Simulation summary

compound & symmetry & case & method & result \\
\hline
(112)-oriented ZrPtZn$_{5}$ surface & P4/mmm, #123 & terminated by 2 Zn over ZrPtZn & DFT-r2SCAN & work function 4.08 eV \\
TiTaBi & P4/nmm, #129 & - & r2SCAN+rVV10 & states at Fermi level with spin-orbit coupling 0.83 per eV per atom \\